Computed values

According to DFT (PBEsol), TiN on 9 monolayers of AlN on +0%-strained GaN with indium in atomic plane 6 of the channel (remark: planes in order from the GaN) has a sheet carrier density ns of 18.5 10¹²/cm², a φb,mean of 1.77 eV, a minimum nitride-plane buckling Δz_min of 0.56 Å, a two-dimensional electron gas (2DEG) depth of 11.6 Å and an energy difference between subbands of 0.700 eV.

According to LDA, TiC on nitride planes Al·Al·Al·Al·Al·Al·Al·Al·Al·Al·Al on GaN at −1% strain (remark: planes in order from the GaN) has a sheet carrier density ns of 9.48 10¹²/cm², a φb,mean of 2.25 eV, a minimum nitride-plane buckling Δz_min of 0.57 Å, a two-dimensional electron gas (2DEG) depth of 14.0 Å and an energy difference between subbands of 0.298 eV.

At the LDA level, HfN on nitride planes Al·Al·Al·Al·Al·Al·Al·Al·Al·Al·Al·Ga·Ga·Ga on GaN at −1% strain, In in channel plane 2 (remark: planes in order from the GaN) shows a sheet carrier density ns of 39.5 10¹²/cm², a minimum nitride-plane buckling Δz_min of 0.55 Å and a two-dimensional electron gas (2DEG) depth of 3.37 Å.

At the PBE level, NbN-gated GaN with a 12-monolayer nitride barrier (layer sequence 9×Al, 1×In, 2×Al) and In in channel monolayer 3 at strain ε = −2% (remark: planes in order from the GaN) shows a sheet carrier density ns of 13.2 10¹²/cm², a minimum nitride-plane buckling Δz_min of 0.60 Å, a two-dimensional electron gas (2DEG) depth of 6.00 Å and an energy difference between subbands of 1.11 eV.